First-principles data

Crystal; Case; Theory; Remark; Mean harmonic wavenumber weighted by IR intensity [cm⁻¹]
α-cristobalite SiO2(101) surface with 4.9 NH2/nm²; band of the antisymmetric N-H stretch of NH2 bonded to Si (2 modes per cell) at the reacting site after the step N-H* + HfCl4 → N-HfCl3* + HCl, 1.6 nm² cell; rev-vdW-DF2; "such values missed their lab check in r2SCAN+rVV10; one of several forms of this termination; the product may have lower forms"; 3452